Simulation summary

HSE06 run on TiAl2 (space group I41/amd), Sb substituting for Ti, 1 in 8 finished: density of states within about 0.4 eV of the Fermi level = 0.382 states/eV per atom
PET-OMat-S (machine-learned potential) run on V12SnGe3 (space group Pmmm), Al substituting for Ge (site 2 of 2), 1 in 6 finished: substitution energy = 0.77 eV
r2SCAN+SOC run on hexagonal La2Pt3Sn (space group P63/mmc) finished: density of states within about 0.4 eV of the Fermi level = 0.656 states/eV per atom
r2SCAN+rVV10 run on cubic PtN2 (space group Pa-3), Cr atom occupying a Pt lattice site, substituted fraction x = 1/8 (remark: doubtful: the moment doesn't fit the electron count, so bands are partly filled on this k-mesh) finished: net spin moment of the cell = 2.931 μB, largest spin moment on one atom = 2.925 μB
PET-OMat-S (machine-learned potential) run on Fe5PtPd3Ni (space group P4mm), (110) surface, 5.6 Å film finished: surface energy = 1.97 J/m²
optB88-vdW run on (001) monoclinic Au3Cu2 surface (space group C2/m), slab thickness = 8.9 Å (remark: doubtful: the k-mesh, or the interpolation on it, may be too coarse) finished: work function = 5.22 eV
PBEsol run on rock-salt CdS (space group Fm-3m), Gd substituting for Cd, 1 in 16 (remark: doubtful) finished: net spin moment of the cell = 6.806 μB, largest spin moment on one atom = 6.884 μB
r2SCAN run on Mg4Pd5Cu (space group P4/mmm), (101) surface, 12.3 Å film finished: work function = 3.70 eV
PBEsol run on Sc3Cu2Ga3 (space group Cmcm), Lu substituting for Sc (next to 4 Cu, 7 Ga and 4 Sc), 1 in 18 finished: density of states within about 0.4 eV of the Fermi level = 0.664 states/eV per atom
rev-vdW-DF2 run on YScPt (space group P-62m), (10-10) surface, 18.3 Å film finished: work function = 3.01 eV
SevenNet-0 (machine-learned potential) run on tetragonal Co3Ni2Si10 (space group I4/mmm) finished: shear modulus (Hill average) = 17.98 GPa, Young's modulus (Hill average) = 51.87 GPa, elastic constant C11 = 183.5 GPa, elastic constant C12 = 120.5 GPa, elastic constant C13 = 144.6 GPa, elastic constant C33 = 166.8 GPa
MACE-MPA-0 (machine-learned potential) run on cubic ZnCuAl4O8 (space group F-43m) finished: volume = 9.8 Å³ per atom
r2SCAN+rVV10 run on (001) monoclinic MnAu6Ag2 surface (space group C2/m), slab thickness = 16.4 Å finished: work function = 4.29 eV
LDA run on Au2AlGaGe2Se8 (space group C2) (remark: doubtful: it includes the strain energy of another functional's geometry) finished: formation energy = -0.32 eV per atom
HSE06 run on (001) tetragonal V2MoO6 surface (space group P42/mnm), slab thickness = 12.3 Å finished: net magnetic moment = 0.44 μB per atom
M06-SX run on monoclinic ScAgSn2Se4 (space group P2/m), Au atom occupying an Ag lattice site, substituted fraction x = 1/4 (remark: doubtful: the cells may differ in a second way, such as a distortion that only some of them made, so their differences needn't come from the stated change) finished: computed widest gap near the Fermi level = 0.933 eV, computed gap between filled and empty levels = 0.933 eV